When Li2TaNbO6 (space group #25) is calculated with PBEsol, the bulk modulus is 142 GPa.